First-principles data

α-cristobalite SiO2(101) surface with 4.9 single silanol groups per nm², band of the O-C stretch of CH3 bonded to O (the 2nd highest in wavenumber of 3 such; one mode per cell) at the reacting site before the step O-Hf(OMe)3* + H2S → O-Hf(OMe)2(SH)* + MeOH (earlier: Hf(OMe)4 monomer binds at O-H and loses OMe as MeOH), cell area 1.6 nm² | GGA-PBEsol | mean length of the stretching bonds 1.413 Å
β-Si3N4(0001) with surface densities of 6.0 nm⁻² for NH2 and 6.0 nm⁻² for NH, band of the antisymmetric Mo-C stretch of C bonded to Mo and O (3 modes per cell) at the reacting site after the step Mo(CO)6 → Mo(CO)5* + CO, cell area 1.5 nm² | r2SCAN+rVV10 (remark: the product may have lower forms) | mean length of the stretching bonds 2.041 Å | Cartesian force constant between the bond's two atoms (along the bond) 4.3 eV/Å²
2×1-reconstructed (100) face of silicon with one hydrogen atom chemisorbed on every dimer atom, band of the Si-H stretch of SiH bonded to three Si (the 3rd highest in wavenumber of 3 such; one mode per cell) at the reacting site after the step Si-H* + Ir(acac)3 → Si-Ir(acac)2* + Hacac, cell area 1.2 nm² | rev-vdW-DF2 (remark: the product may have lower forms) | mean length of the stretching bonds 1.511 Å
OH-covered monoclinic HfO2(-111) (2.3 terminal OH nm⁻², 2.3 bridging OH nm⁻²), band of the Al-O stretch of O bonded to Al and two Hf (mixed with the skeletal bend at Hf bonded to six O; one mode per cell) at the reacting site after the step O-H* + AlEt3 → O-AlEt2* + C2H6, cell area 1.3 nm² | GGA-PBEsol (remark: the product may have lower forms) | mean length of the stretching bonds 1.791 Å
clean Ru(0001), band of the antisymmetric Ti-Cl stretch of Cl bonded to Ru and Ti (one mode per cell) at the reacting site before the step TiCl3* → TiCl2* + Cl* (earlier: TiCl4 dissociates at its bond to Cl), cell area 1.0 nm² | rev-vdW-DF2 | mean length of the stretching bonds 2.323 Å
amorphous InGaZnO4 with 6.9 OH per nm², band of the O-H stretch of hydrogen-bonded OH bonded to Ga and In (one mode per cell) at the reacting site after the step O-GaMe2* + H2O → O-GaMe(OH)* + CH4 (earlier: GaMe3 binds at O-H and loses Me as CH4), 1.2 nm² cell | GGA-PBEsol (remark: one small patch, and a learned potential made the glass; the product may have lower forms) | mean length of the stretching bonds 0.996 Å